Simulation summary

Task: estimate the B3LYP-D4/C-PCM with no outer waters result for [Zr(H3SiO4)(OH)(H2O)6]²⁺(aq) (dodecahedral, singlet, ligand bound by 1 O, protonated at O ×3; ligand, in any protonation state: silicate).
Answer: r(Zr–O_lig) 2.005 Å, r(Zr-OH) 1.994 Å, minimum Zr–O(H2O) bond distance 2.298 Å and maximum Zr–O(water) bond length 2.371 Å

Task: estimate the B3LYP-D4/C-PCM with no outer waters result for [Zr(O2)(H2O)6]²⁺(aq) (distorted dodecahedral, singlet, ligand bound by 2 O; ligand, in any protonation state: peroxide).
Answer: r(Zr–O_lig) 2.008 Å, minimum Zr–O(H2O) bond distance 2.253 Å and maximum Zr–O(water) bond length 2.313 Å